A tungsten interstitial defect in zincblende SiC (chemical potentials referenced to the elemental phases) was studied in DFT-HSE06 (remark: a lower state may be missing; a hybrid suits this metal reservoir poorly; not checked against measurements), where its charge-state 0 formation energy (EF at the VB maximum) equals 10.72 eV.

The reaction C4H12NSi* + H2O → C4H13NSi + OH* at a full inhibitor layer of bis(dimethylamino)dimethylsilane (bound by SiMe2(NMe2)2 → SiC4H12N* + C2H6N*; 1.3 per nm²) on bare W(110) (1.48 nm² cell) was studied in rev-vdW-DF2//r2SCAN+rVV10 (remark: r2SCAN+rVV10 missed its lab check on layers' densities and losses; the products lie above the transition state), where its activation barrier from the adsorbed state equals 0.23 eV and its ETS − E(separated reactants) equals 0.04 eV.